Au (space group Fm-3m) was studied in LAK, where its elastic constant C33 equals 108 GPa, its elastic constant C44 equals 16.2 GPa and its elastic constant C66 equals 16.2 GPa. Measurements on it find a C44 of 42 GPa (fcc).
Within HSE06, rock-salt lithium chloride is found to have an elastic constant C33 of 55.9 GPa, an elastic constant C44 of 26.8 GPa and an elastic constant C66 of 26.8 GPa. In experiments on it, the C44 is 24.6 GPa (single crystal, 300 K).
Within PBE, LiLuF4 (space group I41/a) is found to have an elastic constant C33 of 156 GPa, an elastic constant C44 of 37.8 GPa and an elastic constant C66 of 23.9 GPa.
tetragonal CsPb2Br5 (space group I4/mcm, #140) was studied in LAK, where its elastic constant C33 equals 18.8 GPa, its elastic constant C44 equals 9.1 GPa and its elastic constant C66 equals 15.0 GPa.
Within BLYP, hauerite (manganese disulphide) is found to have an elastic constant C33 of 86.2 GPa, an elastic constant C44 of 33.8 GPa and an elastic constant C66 of 33.8 GPa.
EuB6 (space group Pm-3m) was studied in r2SCAN+D4, where its elastic constant C33 equals 463 GPa, its elastic constant C44 equals 74.0 GPa and its elastic constant C66 equals 74.0 GPa. As measured, it has a C44 of 60 GPa (single crystal, 200 K, ultrasonic).
Within r2SCAN+rVV10, LaPO4 (space group P21/c) is found to have an elastic constant C33 of 200 GPa, an elastic constant C44 of 48.4 GPa and an elastic constant C66 of 48.3 GPa.
CaZn2 (space group Imma) was studied in r2SCAN+D3, where its elastic constant C33 equals 78.0 GPa, its elastic constant C44 equals 25.1 GPa and its elastic constant C66 equals 19.3 GPa.
cubic dimagnesium germanide was studied in AM05, where its elastic constant C33 equals 112 GPa, its elastic constant C44 equals 43.6 GPa and its elastic constant C66 equals 43.6 GPa. When it is measured, the C44 is 46.5 GPa.
Within r2SCAN+rVV10, 3C-SiC (space group F-43m) is found to have an elastic constant C33 of 414 GPa, an elastic constant C44 of 262 GPa and an elastic constant C66 of 262 GPa. Experiment gives it a C44 of 250 GPa (3C).
Within BLYP, awaruite (FeNi3) is found to have an elastic constant C33 of 239 GPa, an elastic constant C44 of 99.8 GPa and an elastic constant C66 of 99.8 GPa. Experimentally, FeNi3 (Pm-3m) has a C44 of 124 GPa (298 K).
GGG (Gd3Ga5O12) (space group Ia-3d, #230) was studied in vdW-DF3-opt2, where its elastic constant C33 equals 263 GPa, its elastic constant C44 equals 82.4 GPa and its elastic constant C66 equals 82.4 GPa. Measurements on it find a C44 of 90.2 GPa (garnet, single crystal, 293 K, sample labelled [100]).
Within vdW-DF3-opt2, cubic strontium difluoride is found to have an elastic constant C33 of 125 GPa, an elastic constant C44 of 32.1 GPa and an elastic constant C66 of 32.1 GPa. In experiments on SrF2 (Fm-3m), the C44 is 31.7 GPa (cubic, single crystal, 298 K).
rock-salt ytterbium(II) sulfide was studied in r2SCANh, where its elastic constant C33 equals 158 GPa, its elastic constant C44 equals 39.8 GPa and its elastic constant C66 equals 39.8 GPa.
Within r2SCAN+D4, RbTiO(PO4) (space group Pna21) is found to have an elastic constant C33 of 176 GPa, an elastic constant C44 of 58.4 GPa and an elastic constant C66 of 48.5 GPa.
barium manganese tetrafluoride (BaMnF4) (space group Cmc2_1, #36) was studied in HSEsol, where its elastic constant C33 equals 74.3 GPa, its elastic constant C44 equals 22.3 GPa and its elastic constant C66 equals 23.2 GPa.
cubic rubidium tetrahydroborate (space group F-43m, #216) was studied in PBE+D3, where its elastic constant C33 equals 35.5 GPa, its elastic constant C44 equals 5.3 GPa and its elastic constant C66 equals 5.3 GPa.
CdSiP2 (space group I-42d) was studied in BLYP, where its elastic constant C33 equals 91.2 GPa, its elastic constant C44 equals 51.9 GPa and its elastic constant C66 equals 47.8 GPa.
β-Ga2O3 (space group C2/m) was studied in r2SCAN+D3, where its elastic constant C33 equals 359 GPa, its elastic constant C44 equals 57.0 GPa and its elastic constant C66 equals 99.5 GPa.
antifluorite diberyllium boride was studied in LAK, where its elastic constant C33 equals 269 GPa, its elastic constant C44 equals 145 GPa and its elastic constant C66 equals 145 GPa.
rock-salt LaS (space group Fm-3m) was studied in revPBE, where its elastic constant C33 equals 178 GPa, its elastic constant C44 equals 23.0 GPa and its elastic constant C66 equals 23.0 GPa.
chalcopyrite cadmium germanium diarsenide (space group I-42d, #122) was studied in PBE, where its elastic constant C33 equals 71.0 GPa, its elastic constant C44 equals 36.5 GPa and its elastic constant C66 equals 34.7 GPa. In experiments on it, the C33 is 83.4 GPa (tetragonal, single crystal, 298 K), the C44 is 42.1 GPa (tetragonal, single crystal, 298 K) and the C66 is 40.8 GPa (tetragonal, single crystal, 298 K).
Within r2SCANh, gamma-CuBr (space group F-43m) is found to have an elastic constant C33 of 56.1 GPa, an elastic constant C44 of 17.0 GPa and an elastic constant C66 of 17.0 GPa. As measured, it has a C44 of 14.7 GPa.
Within rVV10, ErPdSb (space group F-43m) is found to have an elastic constant C33 of 135 GPa, an elastic constant C44 of 45.2 GPa and an elastic constant C66 of 45.2 GPa.